DFT results

At the r2SCAN level, tetragonal InZnLiP2 (P-4m2, no. 115) shows a volumetric mass density of 4.23 g/cm³, a decomposition energy (negative if stable) of 47 meV per atom and a cohesive energy E_c of 2.94 eV/atom.
According to PBE, Li3Al (Fm-3m) has a volumetric mass density of 1.18 g/cm³, a decomposition energy (negative if stable) of 40 meV per atom, a cohesive energy E_c of 2.15 eV/atom and a D(E_F) of 0.41 per eV per atom.
According to PBE, hexagonal Ta2LuB6 (P6/mmm, no. 191) has a volumetric mass density of 11.42 g/cm³, a decomposition energy (negative if stable) of -81 meV per atom, a cohesive energy E_c of 7.19 eV/atom and a D(E_F) of 0.21 per eV per atom.
According to r2SCAN, orthorhombic barium titanate (Cmc21, no. 36) has a volumetric mass density of 5.66 g/cm³, a decomposition energy (negative if stable) of 30 meV per atom and a cohesive energy E_c of 6.43 eV/atom. When BaTiO3 (phase II) is measured, the density is 6.02 g/cm³ (calculated density, as from X-ray cell).
At the r2SCAN level, Ba3Nb4O12 (P4/mmm) shows a volumetric mass density of 6.08 g/cm³, a decomposition energy (negative if stable) of 21 meV per atom, a cohesive energy E_c of 6.57 eV/atom and a D(E_F) of 0.20 per eV per atom.
At the r2SCAN level, tetragonal VTiLi2O4 (I-4m2, no. 119) shows a volumetric mass density of 4.28 g/cm³, a cohesive energy E_c of 5.72 eV/atom and a D(E_F) of 0.16 per eV per atom.
According to r2SCAN, rhombohedral thorium(IV) nitride (R-3m, no. 166) has a volumetric mass density of 10.49 g/cm³ and a decomposition energy (negative if stable) of -235 meV per atom. Measurements on Th3N4 (R-3m) find a density of 10.5 g/cm³ (rhombohedral, theoretical (full) density).
According to r2SCAN, orthorhombic Cu2Rh2LaB (Cmm2, no. 35) has a volumetric mass density of 8.93 g/cm³, a decomposition energy (negative if stable) of 8 meV per atom, a cohesive energy E_c of 5.30 eV/atom and a D(E_F) of 0.41 per eV per atom.
According to r2SCAN, tetragonal Ti2Th3N6 (I4/mmm, no. 139) has a volumetric mass density of 9.51 g/cm³, a decomposition energy (negative if stable) of 60 meV per atom, a cohesive energy E_c of 6.90 eV/atom and a D(E_F) of 0.28 per eV per atom.
According to r2SCAN, cubic PbCdNa2 (F-43m, no. 216) has a volumetric mass density of 6.07 g/cm³, a decomposition energy (negative if stable) of 7 meV per atom, a cohesive energy E_c of 1.74 eV/atom and a D(E_F) of 0.10 per eV per atom.
At the r2SCAN+rVV10 level, tetragonal Lu2KF7 (P4/mbm, no. 127) shows a volumetric mass density of 5.76 g/cm³, a decomposition energy (negative if stable) of 80 meV per atom and a cohesive energy E_c of 5.76 eV/atom.
At the r2SCAN+rVV10 level, tetragonal V2RbS2F (P4/mmm, no. 123) shows a volumetric mass density of 3.80 g/cm³, a decomposition energy (negative if stable) of 152 meV per atom and a cohesive energy E_c of 4.67 eV/atom.
At the r2SCAN+rVV10 level, orthorhombic vanadium(II) bromide (Pnn2, no. 34) shows a volumetric mass density of 4.76 g/cm³, a decomposition energy (negative if stable) of 55 meV per atom and a cohesive energy E_c of 3.86 eV/atom. In the lab, VBr2 (P-3m1) shows a density of 4.58 g/cm³ (298 K) and a cohesive energy of 3.81 eV per atom (heats of formation).
At the r2SCAN level, PbTa2O6 (R-3m) shows a volumetric mass density of 9.06 g/cm³ and a cohesive energy E_c of 6.74 eV/atom.
According to r2SCAN+U, monoclinic Ni2NaH3S2O10 (C2/m, no. 12) has a volumetric mass density of 3.46 g/cm³ and a decomposition energy (negative if stable) of -8 meV per atom.
According to r2SCAN+U, MnFeNbO6 (Pna21) has a volumetric mass density of 4.78 g/cm³ and a decomposition energy (negative if stable) of 82 meV per atom.
At the r2SCAN+U+rVV10 level, SrMn2O4 (R-3m) shows a volumetric mass density of 4.66 g/cm³ and a decomposition energy (negative if stable) of 122 meV per atom.
According to r2SCAN+rVV10, monoclinic Mn2TaK3As4 (Cm, no. 8) has a volumetric mass density of 4.36 g/cm³, a decomposition energy (negative if stable) of 101 meV per atom and a cohesive energy E_c of 3.59 eV/atom.
According to r2SCAN+U, cubic CrCu4Br6Cl (F-43m, no. 216) has a volumetric mass density of 4.28 g/cm³, a decomposition energy (negative if stable) of 67 meV per atom and a D(E_F) of 0.21 per eV per atom.
At the r2SCAN+rVV10 level, Ba2TeO3 (Imm2) shows a volumetric mass density of 6.24 g/cm³ and a cohesive energy E_c of 4.81 eV/atom.
According to r2SCAN+U, rhombohedral Fe3Sr2Ra3O12 (R3, no. 146) has a volumetric mass density of 6.89 g/cm³ and a decomposition energy (negative if stable) of 41 meV per atom.
At the r2SCAN level, orthorhombic AgKO (Cmcm, no. 63) shows a volumetric mass density of 4.34 g/cm³, a decomposition energy (negative if stable) of 103 meV per atom and a cohesive energy E_c of 2.97 eV/atom. Measurements on AgKO (tetragonal, I-4) find a density of 4.04 g/cm³ (X-ray density).
According to PBE, monoclinic Li2SO4·H2O (P21, no. 4) has a volumetric mass density of 1.96 g/cm³, a decomposition energy (negative if stable) of 8 meV per atom and a cohesive energy E_c of 4.28 eV/atom. Experimentally, Li2SO4·H2O (P21) has a density of 2.06 g/cm³ (given as specific gravity).
At the r2SCAN level, triclinic Mo2Cu2KCl9 (P1, no. 1) shows a volumetric mass density of 3.15 g/cm³, a decomposition energy (negative if stable) of 59 meV per atom and a cohesive energy E_c of 3.39 eV/atom.